tetragonal Cr3FeAl4 in P4/mmm, No. 123 by r2SCAN meta-GGA (remark: not the ground state; without LO-TO splitting) => top zone-centre optical mode 345 cm^-1